First-principles data

Within r2SCAN+rVV10, a short-circuited W(110)/wurtzite Al0.67Sc0.33N(0001)/W(110) capacitor (8 cation planes thick, ordered alloy with zigzag chains of the rarer cation, bcc W strained to fit the film, abrupt single-domain model, with 1/3 N added for each outermost cation at its top interface, polarized toward the top interface, at the interface that the polarization points toward) (remark: not checked against measurements) is found to have an Al(film)–W(electrode) contacts per unit interface area of 10.9 per nm², a minimum distance between Al in the film and W in the electrode of 2.96 Å and an average Al(film)–W(electrode) bond length of 3.16 Å. Mg-doped ferromagnetic Ni(100) (one Ni site substituted, 1.7 Å below the surface) was studied in BEEF-vdW on rescaled rev-vdW-DF2 geometries (remark: the same calculation in rev-vdW-DF2 missed its lab check on pure metals), where its E_f(Mg_Ni) vs. solid Mg and FM bulk Ni equals -0.19 eV and its impurity segregation energy, E(this site) − E(same site type 5.2 Å deep) equals 0.02 eV. Within one-shot HSE06 on r2SCAN+rVV10 orbitals and geometries, an unsupported 6-cation-layer slab model of the rutile (P42/mnm) TiO2 (110) surface (p(2×1), clean surfaces, 1 Ge on Ti sites per 38 Å², dopants in the central layers) (remark: not checked against measurements) is found to have a solution energy (taking up rutile GeO2 and giving off rutile TiO2) of 0.350 eV per Ge. Within GGA-PBEsol, the band of the symmetric N-C stretch of CH3 bonded to N (mixed with the torsion of OH bonded to Si; the lower in wavenumber of 2 such; one mode per cell) at the reacting site after the step O-SiMe3* + SiH(NMe2)3 → O-SiH(NMe2)2* + SiMe3(NMe2) (earlier: SiMe3(NMe2) binds at O-H and loses NMe2 as HNMe2) on (101) surface of α-cristobalite SiO2 with 4.9 Q³ silanols/nm² (A_cell = 1.6 nm²) (remark: the product may have lower forms) is found to have a mean internuclear distance r of the bonds taking part in the stretch of 1.466 Å. An In atom (bonded to 6 O at 2.09 to 2.36 Å) in amorphous multicomponent oxide with In, Ga and Zn cations in a mole ratio of 3:1:1 (undefected host, quenched structure no. 5) was studied in HSE06 on r2SCAN geometries (remark: such values missed their lab check, which had only other elements; a learned potential made the glass), where its ¹¹⁵In C_Q equals -201 MHz. Within LAK on r2SCAN geometries, an O atom (bonded to 3 In; 2.78 Å from the defect) at an O vacancy holding two H (charge +2; as one H on metal and a hydroxyl; the missing O was bonded to 2 In and 1 Ga; nearest metals Ga at 1.9 Å, In at 2.2 Å, In at 2.2 Å, In at 3.4 Å and In at 3.7 Å) in amorphous In-Ga oxide (In:Ga = 2:1) (remark: such values missed their lab check; a learned potential made the glass) is found to have a ¹⁷O quadrupole coupling C_Q (eQV_zz/h) of 3.19 MHz. Within HSE06 ΔSCF on r2SCAN geometries, an O atom (neighbours Ga at 1.87 Å (which has 4 O), In at 2.11 Å (5 O), In at 2.22 Å (5 O); 2.62 Å from the defect) at an O vacancy holding one H (charge +1; as H on metal; the missing O was bonded to 1 In and 2 Ga; nearest metals Ga at 1.8 Å, Ga at 1.9 Å, In at 2.4 Å, Ga at 3.2 Å and Ga at 3.5 Å) in amorphous multicomponent oxide with In, Ga and Zn cations in a mole ratio of 1:4:1 (remark: not checked against measurements; a learned potential made the glass; without the cell's charged background, about 0.2 eV higher per unit of positive charge) is found to have a ΔBE(O 1s) relative to the O mean in the defect-free film of 0.24 eV. Within HSE06 ΔSCF on r2SCAN geometries, a Ga atom (neighbours O at 1.82, 1.84, 1.84 and 1.85 Å; nearest metal Zn at 3.05 Å) in amorphous oxide of Ga and Zn in the atomic ratio 1:5 (undefected host, quenched structure no. 3) (remark: not checked against measurements; a learned potential made the glass) is found to have a ΔBE(Ga 2p) relative to the Ga mean in the defect-free film of 0.21 eV. A Zn atom (bonded to 2 C, and to 2 Ru of the surface) of intact adsorbed ZnMe2 on adsorbate-free Ru (0001) facet (at a coverage of 0.99/nm²) was studied in r2SCAN+rVV10 (remark: at best metastable, as a reacted form is lower), where its length of the Zn–C bond equals 1.98 Å, its zinc–ruthenium bond distance to the surface equals 2.51 Å and its height h above the top non-H atom of the adsorbate-free slab equals 2.1 Å. Zr-site Y neighboring Zr-site La in monoclinic zirconia in P21/c, no. 14 (q = 0) was studied in r²SCAN (remark: such values missed their lab check), where its initial-state ΔBE(O 1s) vs. defect-free crystal (single atom at r = 1.4 Å from defect center) equals 3.14 eV, its initial-state ΔBE(O 1s) vs. defect-free crystal (single atom at r = 2.0 Å from defect center) equals -0.05 eV, its initial-state ΔBE(O 1s) vs. defect-free crystal (single atom at r = 2.2 Å from defect center) equals -0.12 eV, its initial-state ΔEB(O 1s), defective minus perfect crystal, for a single atom 2.7 Å from the defect centre (lower signed value of 2 site types there) equals -0.16 eV, its O 1s BE shift vs. defect-free bulk in the initial-state approximation (single atom 2.7 Å from the defect centre, higher-valued of 2 environments at this distance) equals 3.06 eV and its average initial-state O 1s core-level shift (CLS, binding-energy scale) from pristine bulk for 2 atoms in the shell 3.2 Å from the defect center, lower in value of the shell's 2 environments equals -0.30 eV. Within HSE, Al on Ga's site next to Li on Ga's site in wurtzite GaN in P63mc (charge 0, spin 1, about C1 symmetry, nucleus: Ga with 4 N at 1.93 to 1.95 Å, 1.95 Å from the atom with the most spin, the lower in isotropic coupling's size of 2 such) (remark: the isotropic part lacks core polarization) is found to have an A_iso(⁶⁹Ga) of -50.0 MHz and a ⁶⁹Ga anisotropic hyperfine parameter b (A∥ = a + 2b) of -0.64 MHz. An O atom (neighbours Ga at 1.83 Å (which has 4 O), Zn at 1.97 Å (5 O), In at 2.05 Å (5 O); 3.6 Å from the defect) at an O vacancy (charge 0; the missing O was bonded to 2 Ga and 2 Zn; nearest metals Ga at 1.3 Å, Zn at 1.8 Å, Zn at 2.0 Å, Ga at 2.4 Å and Ga at 3.2 Å) in amorphous multicomponent oxide with In, Ga and Zn cations in a mole ratio of 1:2:1 was studied in r²SCAN (remark: such values missed their lab check; a learned potential made the glass; includes a lasting rearrangement of the glass), where its ¹⁷O quadrupole coupling C_Q (eQV_zz/h) equals 4.15 MHz and its asymmetry ηQ of the quadrupole coupling tensor equals 0.45. Within transition-state theory on PBEsol, a single Ti adatom at a close-packed step of V(110) (remark: the same calculation in r2SCAN+rVV10 missed its lab check on barriers) is found to have a terrace diffusion hop rate per path at 25 °C of 1.6e+10 s⁻¹, a terrace diffusion hop rate per path at 100 °C of 4.7e+10 s⁻¹ and a terrace diffusion hop rate per path at 250 °C of 1.6e+11 s⁻¹. A Ga atom (bonded to 4 O at 1.83 to 1.89 Å) (the 3rd highest in coupling of 3 such) in amorphous oxide of Ga and Zn in the atomic ratio 1:1 (undefected host, quenched structure no. 7) was studied in HSE06 on r2SCAN geometries (remark: such values missed their lab check; a learned potential made the glass), where its ⁷¹Ga quadrupole coupling constant (C_Q) equals 15.2 MHz. the aqueous cleavage of the Si-Si bond of SiH2(SiH3)-SiH3 (a cluster model of silicon) by F⁻ (2 further explicit waters, etchant at 1 mol/L, associative path) was studied in ωB97M-V/C-PCM//B3LYP-D4 (remark: this method missed its lab check; no saddle was found, so a constrained structure stands in for it), where its G(TS2) − G(separated reactants) for the Si–Si bond-breaking step at 25 °C equals 77.7 kJ mol⁻¹. Sn at the Ir/TiN coincidence phase boundary with (111) planes facing each other and N-terminated TiN (areal solute density 1/1.02 nm⁻², commensurate 16:13 surface cells, θ = 13.9°, ε(TiN) = 0.8%, 0.8%) was studied in RPBE (remark: the same calculation in r2SCAN missed its lab check; an idealized interface, with no sites tried inside the TiN), where its Rice-Wang strengthening energy per solute atom (positive = strengthening, negative = embrittling), solute remaining on the Ir surface equals -1.28 eV. Within RPBE on r2SCAN geometries, Si-site K in tantalum disilicide (TaSi2) in P6222, no. 180 (Δμi ≤ 0 and vacancy E_f ≥ 0 as the only bounds on the rich limits, no limits from other compounds) (remark: not checked against measurements) is found to have a K impurity formation energy in the Ta-rich limit, referenced to bulk K of 6.02 eV and a K impurity formation energy in the Si-rich limit, referenced to bulk K of 6.68 eV. Within r²SCAN, a Mg interstitial defect in tungsten mononitride (WN) in Pm-3m, no. 221 (remark: not checked against measurements) is found to have an E_sol(Mg) vs. bulk Mg of -1.30 eV. Within RPBE//rev-vdW-DF2, CH3N(CH2)CH2* → CH2NCH2* + CH3* on the Al/Cu-terminated η2-CuAl(001) surface, indexed with b < c < a (remark: not checked against measurements) is found to have an energy of reaction with all species adsorbed separately of -0.43 eV. Within rev-vdW-DF2, the reaction Rh(C2H4)2(acac)* → Rh(CH3C(O)CHC(CH2)O)(C2H4)2* + H* on Rh(111) precovered with 1.3 acac per nm² (1.57 nm² cell, acac: acetylacetonate) (remark: this method missed its lab check on clean surfaces' barriers; any barrier to entering the layer is left out) is found to have an ETS relative to the gas-phase reactant of -1.75 eV. Within PBE0-D3(BJ)//ωB97X-D3(BJ), the gas-phase dissociative ionization e⁻ + WCl5(NHtBu) → WCl5 + NHtBu⁺ (rearranged) + 2 e⁻ (remark: not checked against measurements) is found to have a 0 K thermochemical limit for the reaction of 7.11 eV. a wurtzite-phase Al0.67Sc0.33N (0001) layer between two grounded Ru (0001) contacts (8 cation planes thick, ordered alloy with zigzag chains of the rarer cation, hcp Ru strained to fit the film, abrupt single-domain model, with 2/3 N added for each outermost cation at its top interface, polarized toward the top interface) was studied in HSE06 band edges on the r2SCAN+rVV10 line-up (remark: this method missed its lab check), where its electron Schottky barrier height with polarization pointing away from the interface equals 1.77 eV, its n-type Schottky barrier with polarisation pointing towards the interface equals 2.44 eV, its hole Schottky barrier height with polarization pointing away from the interface equals 2.47 eV and its hole barrier Φh at the interface with positive bound polarization charge equals 1.80 eV. Sn-site Cu in cassiterite (tin dioxide) (net charge: -1, number of unpaired electrons: 2) was studied in HSE, where its d(Cu–O) for the 2 closest O atoms equals 2.02 Å, its Cu–O stretching force constant for the 2 nearest O neighbors equals 2.5 eV/Å², its copper–oxygen separation for the 3rd to 6th closest neighbouring oxygen atoms equals 2.02 Å and its Cu–O stretching force constant for the 3rd to 6th nearest O atoms equals 2.8 eV/Å². Zr-site Y neighboring Hf-site Y in ordered Hf0.5Zr0.5O2 in Pc, no. 7 (polar orthorhombic phase, Hf and Zr in alternate (001) planes, charge -1, spin 1/2, about C1 symmetry, nucleus: Y with 7 O at 2.20 to 2.34 Å, part of the defect, 3.9 Å from the atom with the most spin) was studied in PBEsol on HSE06 geometries (remark: this charge is never the stable one; the isotropic part lacks core polarization), where its isotropic HFCC of ⁸⁹Y equals 0.85 MHz and its A_dip(⁸⁹Y) (A∥ = A_iso + 2A_dip) equals -0.03 MHz.